Calculated properties

* reaction Ir(EtCp)(CO)2* + O* → Ir(cyclo[C(CHCH3)CHCHCHCH])(CO)2* + OH* on Ir(111): harmonic transition-state theory on RPBE//rev-vdW-DF2 base-10 logarithm of the per-site forward rate constant in s⁻¹ at 200 °C and unit coverages 2.5, base-10 logarithm of the per-site forward rate constant in s⁻¹ at 300 °C and unit coverages 4.4, base-10 logarithm of the per-site forward rate constant in s⁻¹ at 400 °C and unit coverages 5.8, log10 of the reverse reaction rate per site in s⁻¹ at unit coverages and 300 °C 2.7
* reaction CH2CO* + O* → CHCO* + OH* on the Mo(110) surface: harmonic transition-state theory on r2SCAN+rVV10//rev-vdW-DF2 (remark: the same calculation in rev-vdW-DF2 missed its lab check on barriers) base-10 logarithm of the per-site forward rate constant in s⁻¹ at 200 °C and unit coverages -1.1, base-10 logarithm of the per-site forward rate constant in s⁻¹ at 300 °C and unit coverages 1.4, base-10 logarithm of the per-site forward rate constant in s⁻¹ at 400 °C and unit coverages 3.2, log10 of the reverse reaction rate per site in s⁻¹ at unit coverages and 300 °C 5.5
* reaction Ru(Me-amd)2(CO)* → Ru(Me-amd)2* + CO* on Ru(0001), Me-amd: N,N'-dimethylacetamidinate: harmonic transition-state theory on optB88-vdW//rev-vdW-DF2 (remark: the same calculation in rev-vdW-DF2 missed its lab check on barriers; an earlier saddle may be higher) log10 k_f(200 °C) in s⁻¹ 11.3, log10 k_f(300 °C) in s⁻¹ 11.9, log10 k_f(400 °C) in s⁻¹ 12.3, log10 of the reverse reaction rate per site in s⁻¹ at unit coverages and 300 °C 9.9
* CH3CH2CH2(ads) → CH3CHCH2(ads) + H(ads) on the Rh(111) surface: harmonic transition-state theory on RPBE//rev-vdW-DF2 log10 k_f(200 °C) in s⁻¹ 9.8, log10 k_f(300 °C) in s⁻¹ 10.4, log10 k_f(400 °C) in s⁻¹ 10.8, log10 of the reverse reaction rate per site in s⁻¹ at unit coverages and 300 °C 6.3
* reaction Ti(N(CH3)2)2Cl* → Ti(N(CH3)2)2* + Cl* on Si-terminated C54-TiSi2(111): harmonic transition-state theory on rev-vdW-DF2 (remark: this method missed its lab check on barriers) log10 k_f(200 °C) in s⁻¹ 6.6, log10 k_f(300 °C) in s⁻¹ 7.7, log10 k_f(400 °C) in s⁻¹ 8.6, log10 of the reverse reaction rate per site in s⁻¹ at unit coverages and 300 °C 11.2
* HCHO* → HCO* + H* on the Mo/Si-terminated (110) surface of tetragonal MoSi2: harmonic transition-state theory on optB88-vdW//rev-vdW-DF2 (remark: the same calculation in rev-vdW-DF2 missed its lab check on barriers) log10 k_f(200 °C) in s⁻¹ 8.3, log10 k_f(300 °C) in s⁻¹ 9.2, log10 k_f(400 °C) in s⁻¹ 9.8, log10 of the reverse reaction rate per site in s⁻¹ at unit coverages and 300 °C 7.9, reactive sticking coefficient at 300 °C (log10) 0.0
* the reaction CH2C(CH)NH2* → CH2C(C)NH2* + H* on Mo/N-terminated β-Mo2N(001): harmonic transition-state theory on optB88-vdW//rev-vdW-DF2 (remark: the same calculation in rev-vdW-DF2 missed its lab check on barriers; the program warned about an electronic state) log10 k_f(200 °C) in s⁻¹ 9.8, log10 k_f(300 °C) in s⁻¹ 10.4, log10 k_f(400 °C) in s⁻¹ 10.8, log10 of the reverse reaction rate per site in s⁻¹ at unit coverages and 300 °C 9.1
* Nb(CO)3(ads) → Nb(CO)2(ads) + CO(ads) on NbSi2(10-12) with Si termination: harmonic transition-state theory on RPBE//rev-vdW-DF2 log10 k_f(200 °C) in s⁻¹ 8.9, log10 k_f(300 °C) in s⁻¹ 9.5, log10 k_f(400 °C) in s⁻¹ 9.9, log10 of the reverse reaction rate per site in s⁻¹ at unit coverages and 300 °C 9.1
* the reaction HCOOH* → HCO* + OH* on Ni(111): harmonic transition-state theory on rev-vdW-DF2 (remark: this method missed its lab check on barriers) log10 k_f(200 °C) in s⁻¹ 4.9, log10 k_f(300 °C) in s⁻¹ 6.1, log10 k_f(400 °C) in s⁻¹ 7.0, log10 of the reverse reaction rate per site in s⁻¹ at unit coverages and 300 °C 4.6, reactive sticking coefficient at 300 °C (log10) -4.7
* Ru(CO)* → Ru* + CO* on the Al-terminated (100) surface of RuAl: harmonic transition-state theory on rev-vdW-DF2 (remark: this method missed its lab check on barriers) log10 k_f(200 °C) in s⁻¹ -8.1, log10 k_f(300 °C) in s⁻¹ -4.7, log10 k_f(400 °C) in s⁻¹ -2.2, log10 of the reverse reaction rate per site in s⁻¹ at unit coverages and 300 °C 7.5
* ScCp2Cl* + AlI3* → ScCp2* + AlClI3* on the Al/Sc-terminated Al3Sc(111) surface: harmonic transition-state theory on optB88-vdW//rev-vdW-DF2 (remark: the same calculation in rev-vdW-DF2 missed its lab check on barriers; further bonds break past the saddle) base-10 logarithm of the per-site forward rate constant in s⁻¹ at 200 °C and unit coverages 4.2, base-10 logarithm of the per-site forward rate constant in s⁻¹ at 300 °C and unit coverages 5.7, base-10 logarithm of the per-site forward rate constant in s⁻¹ at 400 °C and unit coverages 6.7, log10 of the reverse reaction rate per site in s⁻¹ at unit coverages and 300 °C 13.0